DFT results

* NaLaHf2O6 (R3, No. 146): SCAN+rVV10 (remark: doubtful) computed band gap 4.60 eV